{"formula": "InGa4P3As2", "sg": "I-4m2", "case": "selenium-for-arsenic substitution, 1/6 substitution", "xc": "r2SCAN meta-GGA", "substitution energy E_sub [eV]": 0.62}
{"formula": "(11-20)-oriented Ba2Zn2O2SeTe surface", "sg": "P3m1", "case": "10.5 Å slab", "xc": "HISS+SOC", "IP [eV]": 4.69}
{"formula": "tetragonal antiperovskite Li2HOCl", "case": "neutral hydrogen vacancy defect, calculated in a cell of 40 atoms", "xc": "B3PW91", "computed width of the largest electronic gap close to EF [eV]": 3.723, "computed HOMO-LUMO energy gap ΔEHL [eV]": 3.623, "net spin magnetic moment per cell [μB]": 1, "maximum local spin moment [μB]": 0.729}
{"formula": "Ni4Zn3Ge", "sg": "I4/mmm", "xc": "DFT (PBEsol)", "N(E) within ~0.2 eV of EF [states/eV per atom]": 0.551}
{"formula": "(010)-oriented FeCo5Al6 surface", "sg": "Cmmm", "case": "12.0 Å slab", "xc": "r2SCAN+rVV10", "WF [eV]": 4.92}
{"formula": "InAl5P3Sb3", "sg": "P3m1", "case": "neutral antimony vacancy defect (site 1 of 3), calculated in a cell of 48 atoms", "xc": "vdW-DF-cx", "remark": "doubtful", "net spin magnetic moment per cell [μB]": 0.947}
{"formula": "MoRuGe", "case": "thin (11-20)-oriented layer, film thickness ~8 Å, plane indexed on the ordered lattice, W replacing the outermost Ru atoms", "xc": "HSE06 hybrid DFT", "N(E) within ~0.2 eV of EF [states/eV per atom]": 0.445}
{"formula": "LaTa4O12", "sg": "Im-3m", "case": "neutral oxygen vacancy defect, calculated in a cell of 34 atoms", "xc": "DFT (PBEsol)", "N(E) within ~0.4 eV of EF [states/eV per atom]": 0.000}